First-principles data

Formula & Symmetry & System & Method & Remark & Solution energy (without zero-point energy) [eV] \\
\hline
Ti & P63/mmc, No. 194 & boron in an interstitial position (B_{i}), B in its ground-state site, adjacent to 6 Ti, reference state: alpha-rhombohedral boron & r2SCAN+rVV10 on rescaled r2SCAN geometries & the same calculation in r2SCAN missed its lab check on heats of solution & -0.39 \\
Ru-Ti compound RuTi & Pm-3m, No. 221 & H bound to the Ti vacancy, H with 2 Ru and 2 Ti neighbors, including Ti vacancy formation, chemical potentials from gaseous H2 for H and the pure element for Ti & PBEsol on rescaled r2SCAN geometries & not checked against measurements & 3.08 \\